DFT results

formula  symmetry  system  method  remark  number of silicon vacancies remaining  final count of defect atoms (interstitials + shifted atoms + antisites)  number of replacement atoms (excluding antisites)  distance between the initial and final positions of the primary knock-on atom (PKA) [angstrom]
elemental silicon (Si)  Fd-3m  recoil event initiated on the silicon sublattice, E_PKA = 24.8 eV, single run, coordination 4 Si, 144-atom box, 0 K, recoil angle ≈3° to [311] and 32° to a PKA-to-neighbor bond vector, impact parameter b = 1.2 Å for Si 2.0 Å ahead  r2SCAN molecular dynamics  from the last frame, without relaxing  1  1  2  5.4